DFT results

[HSE06 hybrid DFT] IrCo2Al, (110) surface slab, ca. 7 Å thick: calculated band-gap energy = 0.00 eV
[HSEsol] ZrFe3B2 (space group P6/mmm), Ga substituting for B, 1 in 12: N(E) within ~0.4 eV of EF = 0.441 states/eV per atom, spin polarization around the Fermi energy = 8.01 %, total spin moment per cell = 40.53 μ_B, maximum site-projected spin moment = 2.647 μ_B
[r²SCAN+SOC] La3RhAu(110) (space group Cmcm), 11.7 Å slab (remark: doubtful: it includes the strain energy of another functional's geometry): E_surf = 0.92 J/m²
[HSE06 hybrid DFT] ordered PbSe0.25Te0.75 (space group C2/m), neutral missing tellurium atom (site 1 of 3), 48-site supercell (remark: doubtful): calculated largest spacing between adjacent energy levels near the Fermi level = 0.363 eV
[r2SCAN meta-GGA] Cu4ZrS4(001) (space group I-42m), 21.4 Å slab: valence band maximum below the vacuum level = 5.98 eV
[r2SCAN meta-GGA] Sr4MgZn3 (space group Pmm2), Zr substituting for Sr (next to 7 Zn), 1 in 16: unit-cell parameter a = 4.379 Å, lattice constant b = 4.698 Å, lattice parameter c = 12.54 Å, average distance from the dopant site to its 7 nearest neighbors = 3.027 Å, lattice volume change on a per-atom basis = -3.317 %
[r2SCAN meta-GGA] Nb4AlB (space group P4/mcc), neutral antisite boron on the aluminum sublattice, 24-site supercell: mean outward relaxation of the nearest neighbours around the defect = -0.077 Å, maximum atomic displacement in the host lattice = 0.079 Å
[HSE06+D3] MgI2 (space group R-3m), sheet, 1 layer: mean NN distance = 2.919 Å, geometric thickness (center to center of the outermost atoms) = 3.324 Å, unit-cell parameter a = 4.157 Å